cubic Y2O3 (Ia-3), Hf on Y's site next to interstitial H, charge +1, spin 1/2, on the Y site with 6 O at a mean 2.28 Å, about C1 symmetry, nucleus: Y with 6 O at 2.26 to 2.33 Å and 1 H at 2.41 Å, 2.41 Å from the atom with the most spin / r2SCAN on HSE06 geometries (remark: this charge is never the stable one; the isotropic part lacks core polarization) / ⁸⁹Y isotropic hyperfine coupling constant: 8.60 MHz / ⁸⁹Y uniaxial hyperfine constant (A∥ − a_iso)/2: -0.09 MHz